- orthorhombic PbIr in Cmcm: PBEsol enthalpy of formation 0.27 eV/atom
- rhombohedral GaY8Se4S3 in R-3m: PBEsol enthalpy of formation -1.84 eV/atom
- Sr3Ga3Si2SbO14 in P321: SevenNet-l3i5 (machine-learned potential) enthalpy of formation -2.47 eV/atom
- orthorhombic In6AgZnAu4Y4Ca2 in Imm2: PBEsol enthalpy of formation -0.69 eV/atom
- orthorhombic GaAl3Pt2Rh4Ir2Mn4 in Fmm2: PBEsol enthalpy of formation -0.57 eV/atom
- monoclinic Sc6TeSSe in Cm: SG4 (remark: doubtful: it includes the strain energy of another functional's geometry) enthalpy of formation -1.04 eV/atom
- Zr4N3 in I4/mmm: PBEsol enthalpy of formation -1.69 eV/atom
- tetragonal PdCoP in P4/nmm: r²SCAN enthalpy of formation -0.56 eV/atom
- monoclinic Y2BaSeS2 in C2/m: r²SCAN enthalpy of formation -2.25 eV/atom
- monoclinic Os2PbSnBa2O12 in C2: vdW-DF2 (remark: doubtful: it includes the strain energy of another functional's geometry) enthalpy of formation -1.81 eV/atom
- cubic Co6BSn2 in Fm-3m: MACE-MPA-0 (machine-learned potential) enthalpy of formation -0.06 eV/atom
- Ti3Cu4Al2 in P-3m1: PBEsol enthalpy of formation -0.26 eV/atom
- rhombohedral Au2SbTe in R-3m: r²SCAN enthalpy of formation -0.03 eV/atom
- orthorhombic ordered Ta2Se0.5S0.5 in Imma: r2SCAN+D3(BJ) enthalpy of formation -0.62 eV/atom
- orthorhombic SnKBr3 in Cmcm: r²SCAN (remark: doubtful: it includes the strain energy of another functional's geometry) enthalpy of formation -1.41 eV/atom
- monoclinic Cd2Mg2Se3Te in C2: LDA enthalpy of formation -0.77 eV/atom
- orthorhombic Cu4YLaSi4 in Cmmm: PBEsol enthalpy of formation -0.64 eV/atom
- orthorhombic AuNiLa2Mg4 in Amm2: PBEsol enthalpy of formation -0.36 eV/atom
- CoNiAl3 in Imm2: PBEsol enthalpy of formation -0.30 eV/atom
- tetragonal Sn2Sc2Mg in P4/mbm: HSE06 (remark: doubtful: it includes the strain energy of another functional's geometry) enthalpy of formation -0.56 eV/atom
- cubic V2RbCsN4 in F-43m: vdW-DF-cx enthalpy of formation -1.18 eV/atom
- trigonal GaInGe2Te6 in P312: PET-MAD-S 1.6 (machine-learned potential) (remark: doubtful: it includes the strain energy of another functional's geometry) enthalpy of formation -0.22 eV/atom
- Ba4TeSe3 in Im-3m: WC (remark: doubtful: it includes the strain energy of another functional's geometry) enthalpy of formation -1.83 eV/atom
- LaCrF6 in Fm-3m: HSE06 enthalpy of formation -3.68 eV/atom
- monoclinic TaHf2Se6 in C2/m, sheet, 1-layer: rev-vdW-DF2 enthalpy of formation -1.10 eV/atom
- orthorhombic Sc2YLaO6 in Pmn2_1: r2SCAN+D3(BJ)-ATM enthalpy of formation -3.89 eV/atom
- rhombohedral Pd2BaGe in R-3m: HSE06 (remark: doubtful: it includes the strain energy of another functional's geometry) enthalpy of formation -0.78 eV/atom
- tetragonal Ba6SiGeO2 in I-42m: PBEsol enthalpy of formation -1.32 eV/atom
- tetragonal Ga2Mo2Ti in P4/mbm: LDA (remark: doubtful: it includes the strain energy of another functional's geometry) enthalpy of formation -0.26 eV/atom
- monoclinic Co2TiSe3 in P2_1/m, sheet, 1-layer: r2SCAN+rVV10 enthalpy of formation -0.61 eV/atom
- monoclinic Cu16AgLi in C2/m: r²SCAN enthalpy of formation 0.02 eV/atom
- monoclinic Zn2CaRb2Se3S in Cm: PBEsol enthalpy of formation -1.20 eV/atom